First-principles data

When Al2Ga2AsSb3 (Pmm2) is calculated with HSE06, the formation energy is -0.31 eV per atom. When Al$_5$N$_3$P$_2$ (R3m, no. 160) is calculated with PET-MAD-S 1.6 (machine-learned potential), the shear modulus (Hill average) is 66.54 GPa, the Young's modulus (Hill average) is 171.5 GPa, the elastic constant C11 is 214.0 GPa, the elastic constant C12 is 70.75 GPa, the elastic constant C13 is 88.84 GPa and the elastic constant C33 is 318.8 GPa. We ran SevenNet-0 (machine-learned potential) on Mn$_2$HfO$_6$ (P$\bar{3}$1m, no. 162) (remark: not the ground state) and found that its volume is 10.7 Å³ per atom. We ran HSE06 on Ta2CdC (P63/mmc) and found that its density of states within about 0.2 eV of the Fermi level is 0.214 states/eV per atom.